{"formula": "gas-phase Ta(CH3)3Cl2···SiCl(CH3)3 adduct formed prior to ligand exchange to Ta(CH3)2Cl3 and Si(CH3)4", "case": "S = 0", "xc": "ωB97X-D3(BJ)", "r_Si–C (bond formed during the reaction) [Å]": 4.41, "MBO(Si–C) for the bond formed during the reaction": 0.00}
{"formula": "the second transition state in the aqueous cleavage of the Si-C bond of SiF3-C6H5 (a cluster model of a low-k film, as made or after a plasma) by water", "case": "3 further explicit waters, in pure water, associative path; at this point: Si-C breaks and 3 H transfers", "xc": "B3LYP-D4/C-PCM", "interatomic distance r(Si-C) for the bond to the departing group [Å]": 1.965, "magnitude of the imaginary frequency ν‡ [cm⁻¹]": 893}
{"formula": "intermediate in the aqueous cleavage of the Si-C bond of SiH-CH2 at a corner of the cage Si4(CH2)6, whose other corners bear H (a cluster model of SiC) by HF", "case": "3 further explicit waters, etchant at 1 mol/L, direct path with no adduct; at this point: with the bond whole", "xc": "B3LYP-D4/C-PCM", "interatomic distance r(Si-C) for the bond to the departing group [Å]": 1.975}
{"formula": "gas-phase ligand-exchange reaction SnH3(CH3) + SiH4 → SnH4 + SiH3CH3", "xc": "ωB97X-D3(BJ)", "r(Si–C) for the bond formed in the second product [Å]": 1.87, "MBO of the newly formed Si–C bond in product 2": 1.10, "charge on the silicon centre in the second product by Hirshfeld partitioning [e]": 0.31}
{"formula": "second transition state in the aqueous cleavage of the Si-C bond of SiF3-CH=CH2 (a cluster model of a low-k film, as made or after a plasma) by OH⁻", "case": "3 further explicit waters, etchant at 1 mol/L, associative path; at this point: Si-O forms", "xc": "B3LYP-D4/C-PCM", "interatomic distance r(Si-C) for the bond to the departing group [Å]": 1.893, "magnitude of the imaginary frequency ν‡ [cm⁻¹]": 65, "internuclear distance of the nascent Si–O bond [Å]": 2.883, "bond angle between the attacking and departing groups [degrees]": 83}
{"formula": "intermediate in the aqueous cleavage of the Si-C bond of Si(CH3)(OH)2-CH3 (a cluster model of a low-k organosilicate) by water", "case": "3 further explicit waters, in pure water, dissociative path; at this point: with the bond broken and nothing in its place", "xc": "B3LYP-D4/C-PCM", "interatomic distance r(Si-C) for the bond to the departing group [Å]": 3.249}
{"formula": "transition state of the gas-phase protolysis SiF(CH3)2(N(CH3)2) + HF → SiF2(CH3)(N(CH3)2) + CH4", "case": "singlet PES", "xc": "ωB97X-D3(BJ)", "bond-breaking Si···C distance [Å]": 2.11, "Mayer bond order (MBO) of the Si–C bond being broken": 0.67, "bond-breaking H···F distance [Å]": 1.21, "Mayer bond order (MBO) of the H–F bond being broken": 0.37, "distance between the Si and F atoms of the bond being made [Å]": 2.03, "Mayer bond order of the incipient Si···F bond": 0.47}
{"formula": "the gas-phase ligand exchange SiHCl2CH2CH3 + Zn(C2H5)2 → SiCl2(CH2CH3)2 + ZnH(C2H5)", "xc": "ωB97X-D3(BJ)", "interatomic distance R(Si-C) of the newly created bond in the first product [Å]": 1.85, "Mayer bond order of the new Si-C bond in the first product": 1.12, "Hirshfeld partial charge on the Si atom of the first product [e]": 0.37, "r(Zn–H) for the bond formed in the second product [Å]": 1.54, "MBO of the newly formed Zn–H bond in product 2": 0.94, "charge on the zinc centre in the second product by Hirshfeld partitioning [e]": 0.41}
{"formula": "gas-phase conversion of SiF(CH3)3 to SiF2(CH3)2 via protonolysis by HF with release of CH4", "xc": "ωB97X-D3(BJ)", "Si–C interatomic distance for the bond that reacts in the first reactant [Å]": 1.86, "BO_Mayer(Si–C) of the reacting bond in reactant 1": 1.13, "Hirshfeld charge q_Si in reactant 1 [e]": 0.45, "H–F bond length (reacting bond, second reactant) [Å]": 0.93, "Mayer bond order of the second reactant's reacting hydrogen–fluorine bond": 0.97}
{"formula": "second transition state in the aqueous cleavage of the Si-C bond of SiF3-C(SiH3)3 (a cluster model of SiC or SiCO) by F⁻", "case": "3 further explicit waters, etchant at 1 mol/L, associative path; at this point: Si-O forms", "xc": "B3LYP-D4/C-PCM", "interatomic distance r(Si-C) for the bond to the departing group [Å]": 1.887, "magnitude of the imaginary frequency ν‡ [cm⁻¹]": 58, "internuclear distance of the nascent Si–O bond [Å]": 2.960, "bond angle between the attacking and departing groups [degrees]": 178}
{"formula": "saddle point for the gas-phase SiClI2CH3 + HI → SiClI3 + CH4 protonolysis reaction", "case": "singlet PES", "xc": "ωB97X-D3(BJ)", "bond-breaking Si···C distance [Å]": 2.11, "Mayer bond order (MBO) of the Si–C bond being broken": 0.66, "bond-breaking H···I distance [Å]": 2.08, "Mayer bond order (MBO) of the H–I bond being broken": 0.35, "distance between the Si and I atoms of the bond being made [Å]": 2.96, "Mayer bond order of the incipient Si···I bond": 0.50}
{"formula": "second transition state in the aqueous cleavage of the Si-C bond of Si(OH)3-C6H5 (a cluster model of a low-k film, as made or after a plasma) by HF", "case": "3 further explicit waters, etchant at 1 mol/L, direct path with no adduct; at this point: Si-F forms and Si-C breaks", "xc": "B3LYP-D4/C-PCM", "interatomic distance r(Si-C) for the bond to the departing group [Å]": 2.197, "magnitude of the imaginary frequency ν‡ [cm⁻¹]": 172, "internuclear distance of the nascent Si–F bond [Å]": 2.570, "bond angle between the attacking and departing groups [degrees]": 166}
{"formula": "activated complex through which ZnH(C2H5) and SiH4 exchange ligands in the gas phase to form ZnH2 and SiH3CH2CH3", "case": "singlet PES", "xc": "ωB97X-D3(BJ)", "distance between the Si and C atoms of the bond being made [Å]": 2.28, "Mayer bond order of the incipient Si···C bond": 0.51}
{"formula": "transition state of the gas-phase silylation Ti(CH3)2Cp2 + Si2H6 → Ti(SiH3)(CH3)Cp2 + SiH3CH3", "case": "singlet PES", "xc": "ωB97X-D3(BJ)", "distance between the Si and C atoms of the bond being made [Å]": 1.90, "Mayer bond order of the incipient Si···C bond": 0.95}
{"formula": "the gas-phase insertion Si(CH3)4 + SiF2 → CH3Si(CH3)2SiF2CH3", "xc": "ωB97X-D3(BJ)", "r_Si–C (broken bond, product geometry) [Å]": 3.57, "Si-C Mayer BO (cleaved bond, product)": 0.00, "Si-Si distance (new bond in the product) [Å]": 2.33, "Si-Si Mayer bond order (new bond in the product)": 0.90, "r(Si–C) for the bond formed in the product [Å]": 1.85, "Si–C Mayer bond order in the product (new bond)": 1.13}
{"formula": "the gas-phase insertion SiCl(CH3)3 + SiF2 → CH3SiCl(CH3)SiF2CH3", "xc": "ωB97X-D3(BJ)", "r_Si–C (broken bond, product geometry) [Å]": 3.56, "Si-C Mayer BO (cleaved bond, product)": 0.00, "Si-Si distance (new bond in the product) [Å]": 2.33, "Si-Si Mayer bond order (new bond in the product)": 0.89, "r(Si–C) for the bond formed in the product [Å]": 1.85, "Si–C Mayer bond order in the product (new bond)": 1.15}